RPBE//rev-vdW-DF2 gives BH3 coadsorbed with acac on Ru(0001) (acac preadsorbed at 2.5 nm⁻²) (1.59 nm² cell, acac: acetylacetonate) (remark: the same calculation in rev-vdW-DF2 missed its lab check on clean surfaces) a chemisorption or physisorption energy (negative if bound) of -1.97 eV.
rev-vdW-DF2//r2SCAN+rVV10 gives CH4 adsorbed on α-cristobalite SiO2(101) with 4.9 single silanols per nm² (coverage 0.61 per nm², intact) (remark: the same calculation in r2SCAN+rVV10 missed its lab check) an E_slab+ads − E_slab − E_ads,free of -0.13 eV.
r2SCAN+rVV10 predicts that tBuOH adsorbed on bare Ge(100), with buckled dimers (p(2×2)) (coverage 0.78 per nm², intact) (remark: this method missed its lab check) has an E_slab+ads − E_slab − E_ads,free of -1.01 eV.
rev-vdW-DF2//r2SCAN+rVV10 predicts that acetylacetone (enol) adsorbed on hydroxylated rutile SnO2(110), with 4.7 terminal OH and 4.7 bridging OH per nm² (coverage 0.78 per nm², intact) (remark: not checked against measurements; depends on the slab's thickness) has an E_slab+ads − E_slab − E_ads,free of -0.68 eV.
r2SCAN+rVV10 gives ZrCl4 on mono-Cl-terminated Si(100)-(2×1), both dimer atoms carrying one Cl each (coverage 0.85 per nm², intact) (remark: not checked against measurements) an E_slab+ads − E_slab − E_ads,free of -0.34 eV.
vdW-DF2 predicts that ZrCp(NMe2)3 adsorbed on bare Pt(111) (coverage 0.94 per nm², intact) (remark: the same calculation in r2SCAN+rVV10 missed its lab check) has an E_slab+ads − E_slab − E_ads,free of -1.85 eV.
HSE06-D3//r2SCAN+rVV10 gives clean monoclinic ZrO2(-111) substrate after XeF2 adsorption (coverage 0.75 per nm², intact) (remark: not checked against measurements; at best metastable, as a reacted form is lower in r2SCAN+rVV10) an E_slab+ads − E_slab − E_ads,free of -0.88 eV.
rev-vdW-DF2 gives BCl3 adsorbed on bare Co(0001) (coverage 1.19 per nm², intact) (remark: the same calculation in r2SCAN+rVV10 missed its lab check; at best metastable, as a reacted form is lower in r2SCAN+rVV10) an E_slab+ads − E_slab − E_ads,free of -1.28 eV.
rev-vdW-DF2 gives Si2Cl6 adsorbed on Ni/Si-terminated NiSi(010) (axes b < a < c) (remark: this method missed its lab check) a chemisorption or physisorption energy (negative if bound) of -0.54 eV and a formation energy E_f with respect to gaseous HCl, SiH4 and H2 of -5.29 eV.
ωB97M-V//r2SCAN+rVV10 predicts that RuO4 adsorbate on chlorinated P2_1/c HfO2(-111), 2.3 terminal and 6.9 bridging Cl nm⁻² (coverage 0.76 per nm², intact) (remark: not checked against measurements) has an E_slab+ads − E_slab − E_ads,free of -0.39 eV.
r2SCAN+rVV10 predicts that H2S on the clean TiN(111) surface, Ti-terminated (coverage 1.08 per nm², intact) (remark: this method missed its lab check; the slab's magnetism is unchecked; the slab's magnetism is probably much exaggerated; at best metastable, as a reacted form is lower in r2SCAN+rVV10) has an E_slab+ads − E_slab − E_ads,free of -1.45 eV.
ωB97M-V//r2SCAN+rVV10 gives HfCl4 adsorbed on GaAs(100)-(2×2), ending in As-S pairs (coverage 0.78 per nm², intact) (remark: not checked against measurements) an E_slab+ads − E_slab − E_ads,free of -1.06 eV.
rev-vdW-DF2//r2SCAN+rVV10 predicts that AlMe2(OiPr) adsorbed on Si0.5Ge0.5(100)-(2×1), with one Cl on each dimer atom (coverage 0.82 per nm², intact) (remark: not checked against measurements; one random arrangement of the alloy; counts from the monomer, though the vapour can be largely dimers; at best metastable, as a reacted form is lower in r2SCAN+rVV10) has an E_slab+ads − E_slab − E_ads,free of -0.45 eV.
r2SCAN+rVV10//rev-vdW-DF2 gives Ni(CO)4 adsorbed on the Si-terminated NiSi2(111) surface (remark: the same calculation in rev-vdW-DF2 missed its lab check) a chemisorption or physisorption energy (negative if bound) of -0.43 eV and a formation energy relative to Ni(s), CH4(g), H2O(g) and H2(g) of 8.89 eV.
ωB97M-V//r2SCAN+rVV10 gives atomic Cl adsorbed on GaN(0001) where three quarters of the top Ga atoms bear OH and one quarter bear H2O (coverage 0.95 per nm²) (remark: not checked against measurements; the slab has an unscreened polarization field; the surface is metastable, as it has a lower form) an E_slab+ads − E_slab − E_ads,free of -0.48 eV and an adsorption energy relative to ½ Cl2 of 0.77 eV.
RPBE//rev-vdW-DF2 predicts that atomic Cl adsorbed on Si-terminated C54-TiSi2(111) precovered with 3.7 N(CH3)2 per nm² (1.36 nm² cell) (remark: the same calculation in rev-vdW-DF2 missed its lab check on clean surfaces) has a chemisorption or physisorption energy (negative if bound) of -2.86 eV and a change in adsorption energy relative to the clean surface (positive = weaker binding) of 0.01 eV.
ωB97M-V//r2SCAN+rVV10 gives Hf(OtBu)4 adsorbed on amorphous Al2O3 with 7.2 OH per nm² (coverage 0.45 per nm², intact) (remark: not checked against measurements; partly dissociated, with a bond stretched by over 18%; one small patch, and a learned potential made the glass; the surface is metastable, as it has a lower form; a bond of the surface opens) an E_slab+ads − E_slab − E_ads,free of -2.38 eV.
RPBE//rev-vdW-DF2 gives NiCl2 on the mixed aluminum/nickel-terminated NiAl (110) surface (remark: the same calculation in rev-vdW-DF2 missed its lab check) a chemisorption or physisorption energy (negative if bound) of -2.00 eV and a ΔEf (vs. Ni(s), HCl(g), H2(g)) of -1.04 eV.
ωB97M-V//r2SCAN+rVV10 predicts that AlMe3 adsorbed on bare tetragonal SrTiO3(001), SrO-ended (coverage 0.83 per nm², intact) (remark: not checked against measurements; the real surface's reconstruction is left out; counts from the monomer, though the vapour can be largely dimers) has an E_slab+ads − E_slab − E_ads,free of -3.23 eV.
r2SCAN+rVV10//rev-vdW-DF2 predicts that CH3NCCH2/ScSi(010) (Sc/Si-terminated, axis convention c < a < b) (remark: the same calculation in rev-vdW-DF2 missed its lab check) has a chemisorption or physisorption energy (negative if bound) of -2.92 eV and a formation energy E_f with respect to gaseous CH4, NH3 and H2 of 2.78 eV.
RPBE//rev-vdW-DF2 gives CH3CH(CH3)CH3 on the mixed aluminum/rhodium-terminated RhAl (110) surface (remark: the same calculation in rev-vdW-DF2 missed its lab check) a chemisorption or physisorption energy (negative if bound) of 0.22 eV and a formation energy (reference species: CH4(g), H2(g)) of 2.59 eV.
rev-vdW-DF2 predicts that RuCpEt(CO)2 adsorbed on bare Cu(111) (coverage 1.14 per nm², intact) (remark: the same calculation in r2SCAN+rVV10 missed its lab check) has an E_slab+ads − E_slab − E_ads,free of -0.65 eV.
r2SCAN+rVV10//rev-vdW-DF2 predicts that CH3F_ads on rhodium (111) (remark: the same calculation in rev-vdW-DF2 missed its lab check; the slab's lower magnetic state isn't used) has a chemisorption or physisorption energy (negative if bound) of -0.36 eV and a formation energy E_f with respect to gaseous CH4, HF and H2 of 0.84 eV.
ωB97M-V//r2SCAN+rVV10 predicts that TiCl4/Cu2O(111), clean surface (coverage 0.81 per nm², intact) (remark: not checked against measurements; distant slab atoms move, so it may depend on the cell's size; the surface is metastable, as it has a lower form) has an E_slab+ads − E_slab − E_ads,free of -3.16 eV.
r2SCAN+rVV10 gives atomic Cl adsorbed on bare GaSb(110) (coverage 0.63 per nm²) (remark: this method missed its lab check; a self-trapped state could be lower; the gap nearly closes, so it's sensitive to the cell and method) an E_slab+ads − E_slab − E_ads,free of -3.00 eV and an adsorption energy relative to ½ Cl2 of -1.70 eV.
ωB97M-V//r2SCAN+rVV10 predicts that tricarbonyl(1,3-cyclohexadiene)ruthenium adsorbed on hydroxylated anatase TiO2(001), with 4.7 terminal OH per nm² (coverage 0.78 per nm², intact) (remark: not checked against measurements; the real surface's reconstruction is left out) has an E_slab+ads − E_slab − E_ads,free of -0.82 eV.
HSE06-D3//r2SCAN+rVV10 gives C2H4 adsorbed on monolayer MoS2 (freestanding) (coverage 0.72 per nm², intact) (remark: not checked against measurements) an E_slab+ads − E_slab − E_ads,free of -0.28 eV.
optB88-vdW//rev-vdW-DF2 predicts that AlHCl2_ads on iridium (111) (remark: the same calculation in rev-vdW-DF2 missed its lab check; a bond is so stretched that an adsorbate may be little more than its pieces) has a chemisorption or physisorption energy (negative if bound) of -3.00 eV and a ΔEf (vs. Al(s), HCl(g), H2(g)) of -4.91 eV.
HSE06-D3//r2SCAN+rVV10 predicts that ClF3 adsorbed on β-Si3N4(0001) with 6.0 F and 6.0 NH per nm² (coverage 0.67 per nm², intact) (remark: not checked against measurements) has an E_slab+ads − E_slab − E_ads,free of -0.32 eV.
optB88-vdW//rev-vdW-DF2 predicts that HCl on the mixed aluminum/scandium-terminated Al3Sc (111) surface (remark: the same calculation in rev-vdW-DF2 missed its lab check; some starts fell apart, so it may be short-lived) has a chemisorption or physisorption energy (negative if bound) of -0.38 eV.
rev-vdW-DF2 gives SiHCl3 adsorbed on W(110) (remark: this method missed its lab check; some starts fell apart, so it may be short-lived) a chemisorption or physisorption energy (negative if bound) of -0.56 eV and a formation energy E_f with respect to gaseous HCl, SiH4 and H2 of -2.97 eV.
optB88-vdW//rev-vdW-DF2 predicts that BH3 on Cl-precovered Mo(110) (5.3 Cl/nm²) (1.12 nm² cell) (remark: the same calculation in rev-vdW-DF2 missed its lab check on clean surfaces) has a chemisorption or physisorption energy (negative if bound) of -2.22 eV and a change in adsorption energy relative to the clean surface (positive = weaker binding) of 0.59 eV.